We ran SCAN+rVV10 on Ge1 O4 Ti1 (I4<sub>1</sub>/amd) (on the lattice of ZrGeO4) and found that its electron effective mass is 2.75 electron masses.
When TiMnPtAl (F-43m) is calculated with DFT-PBEsol (remark: doubtful: the gap is so narrow that the bands may be inverted), the electron effective mass is 0.76 electron masses.
We ran vdW-DF3-opt1 on Ga1 O3 Sn1 (P-31m) (on the lattice of AlSnO3) and found that its electron effective mass is 0.26 electron masses.
When unstrained InS (orthorhombic, Pnnm) is measured, the electron mass is 0.4 m_e. When InS (Pnnm) (+0.5% uniaxial strain along [001]) is calculated with DFT-HSE06, the electron effective mass is 0.47 electron masses.
We ran AK13 on Cd2 Mn2 S1 Se3 (P1) (+2.4% uniaxial strain along [001], other dimensions held) and found that its electron effective mass is 0.36 electron masses.
We ran DFT-HSE06 on hexagonal strontium nickelate (-3% uniaxial strain along [1-100]) (remark: doubtful) and found that its electron effective mass is 1.23 electron masses.
We ran DFT-r2SCAN on Li2 Mo1 S4 (Fd-3m) and found that its electron effective mass is 0.72 electron masses.
We ran TASK on N1 O1 Ta1 (C2/m) and found that its electron effective mass is 1.17 electron masses.
When Cd3 Pb2 S1 Se3 Te1 (Cm) is calculated with BEEF-vdW, the electron effective mass is 0.40 electron masses.
When MnC18N5H16O4 (P-1) (+4.5% uniaxial strain along [001], other dimensions held) is calculated with mBEEF (remark: doubtful), the electron effective mass is 3.24 electron masses.
When scheelite-type YVO4 (I41/a) (+1.2% biaxial strain in the (100) plane) is calculated with DFT-r2SCAN (remark: doubtful), the electron effective mass is 3.11 electron masses.
We ran mBJ on In2SnSi3O11 (P1) and found that its electron effective mass is 0.64 electron masses.
We ran DFT-PBEsol on α-PbO2-type magnesium hydride (-0.8% uniaxial strain along [010]) and found that its electron effective mass is 0.52 electron masses.
When Ca1 Pb1 Sn1 Sr1 Te4 (P2/m) (+3% uniaxial strain along [010], other dimensions held) is calculated with DFT-HSE06, the electron effective mass is 0.21 electron masses.
We ran rev-vdW-DF2 on O6 Si2 Sn1 Zn1 (R-3) and found that its electron effective mass is 1.30 electron masses.
When Hf2 N2 O1 (C2/m) (+1% biaxial strain in the (001) plane) is calculated with DFT-r2SCAN, the electron effective mass is 1.28 electron masses.
When Al1 As2 Ga2 P1 (P3m1) is calculated with DFT-r2SCAN, the electron effective mass is 0.16 electron masses.
When Cs1 Te4 Tl1 Y2 (P-6m2) (+1.2% biaxial strain in the (0001) plane) is calculated with DFT-r2SCAN, the electron effective mass is 0.57 electron masses.
When As1 Au2 Cs2 P1 Rb2 (Pm) (on the lattice of Cs2Rb2Ag2PAs) is calculated with DFT-PBEsol (remark: doubtful), the electron effective mass is 0.29 electron masses.
When Cl2 Ge1 La2 (R-3m) (+2.4% biaxial strain in the (0001) plane) is calculated with r²SCAN+D3(BJ), the electron effective mass is 0.48 electron masses.
When Br1 F1 Sn1 (C2/m) is calculated with TASK, the electron effective mass is 0.59 electron masses.
We ran DFT-r2SCAN on In3AlP3As (Cm) and found that its electron effective mass is 0.10 electron masses.
We ran GFN1-xTB (tight binding) on Ag2ClI (P3m1) and found that its electron effective mass is 0.69 electron masses.
When Ag1 F2 H1 (R-3m) (-1% biaxial strain in the (0001) plane) is calculated with DFT-PBEsol, the electron effective mass is 0.55 electron masses.
When Br3 I1 Mg1 Rb2 (Immm) is calculated with DFT-r2SCAN, the electron effective mass is 0.38 electron masses.
We ran AK13 on Zr2SnS6 (P-3m1) (-3.6% biaxial strain in the (0001) plane, other dimensions held) and found that its electron effective mass is 0.67 electron masses.
We ran DFT-r2SCAN on PbSiO<sub>3</sub> (lead metasilicate) (Amm2) and found that its electron effective mass is 0.24 electron masses.
We ran DFT-PBEsol on Ga4C2SSe (I-4) and found that its electron effective mass is 0.26 electron masses.
We ran r²SCAN+D3(BJ) on O11 Sc2 Si4 (P-1) (-0.8% uniaxial strain along [100]) and found that its electron effective mass is 1.59 electron masses.
When TiS<sub>3</sub> (titanium trisulfide) (P2<sub>1</sub>/m) (+3% shear strain between [010] and [001]) is calculated with SCAN+rVV10, the electron effective mass is 0.87 electron masses.
As measured, CaO (phase not stated) at ambient pressure has an electron mass of 0.68 m_e (700 to 800 K, polaron, Hall mobility). When B2 calcium oxide (at 2 GPa) is calculated with DFT-r2SCAN, the electron effective mass is 0.61 electron masses.
When C<sub>7</sub>H<sub>6</sub>FN<sub>3</sub>O<sub>4</sub>S<sub>2</sub> (P1) (+2.4% biaxial strain in the (001) plane, other dimensions held) is calculated with optB88-vdW (remark: doubtful), the electron effective mass is 8.54 electron masses.